When K2Li4LaAcAs4 (C2/m) (+1% biaxial strain in the (001) plane, other dimensions held) is calculated with DFT-r2SCAN (remark: without LO-TO splitting), the ω_max(Γ) is 379 1/cm.
We ran PET-OMat-S (machine-learned potential) on TiCoAgCu (P4mm) (remark: without LO-TO splitting) and found that its ω_max(Γ) is 249 1/cm.
We ran DFT-PBEsol on CuTiHf (I4mm) (uniaxial strain ε = -3% along [100]) (remark: without LO-TO splitting) and found that its ω_max(Γ) is 249 1/cm.
When CuAuNa₂Se₂ (C2/m) is calculated with DFT-r2SCAN (remark: without LO-TO splitting), the ω_max(Γ) is 323 1/cm.
We ran HSE03 on Fe₇Mn (Fm-3m) (using the MnNi₇ cell parameters) (remark: without LO-TO splitting) and found that its ω_max(Γ) is 397 1/cm.
When Gd2MnCo2 (Immm) is calculated with DFT-r2SCAN (remark: without LO-TO splitting), the ω_max(Γ) is 186 1/cm.
We ran MACE-MPA-0 (machine-learned potential) on CuPtIr (P4/nmm) (remark: without LO-TO splitting) and found that its ω_max(Γ) is 227 1/cm.
We ran DFT-r2SCAN on ZnAg₄ (Immm) (remark: without LO-TO splitting) and found that its ω_max(Γ) is 158 1/cm.